First-principles data

Calculations on LiAgS (R-3m) with r2SCAN+D4 yield a shear modulus of 26 GPa and a Young's modulus of 68 GPa. With DFT-r2SCAN, we obtain for Cs5Ta2Nb3O10F10 (Pc) an electronic part of the relative permittivity (εel) of 3.35, a frequency of the softest optical mode at the Brillouin-zone center of 22 cm^-1, a maximum zone-center phonon frequency with LO-TO splitting of 946 cm^-1 and an average frequency of the IR-active modes of 127 cm^-1.